bare W(110), surface W atom (bonded to 10 W, and to C and Pt of the adsorbate; 0.1 Å above the adsorbate-free surface's top heavy atom) beside reacted Pt(MeCp)Me3 (split into C8H13Pt (on W) and CH3 (on W)), coverage 0.88 per nm² | r2SCAN on r2SCAN+rVV10 geometries (remark: other products may be lower) | Bader charge of W (ground state): 0.30 e | Bader charge of W (with the core hole, counting its charge): -0.28 e
gas-phase reaction Mg(acac)2(AsH3) → Mg(acac)2 + AsH3, acac: acetylacetonato | PBE0-D3(BJ) (remark: not checked against measurements; a ligand is only loosely held) | bond dissociation enthalpy at 298 K: 12.5 kJ/mol | reaction entropy at 298 K and 1 bar: 109 J/(mol K)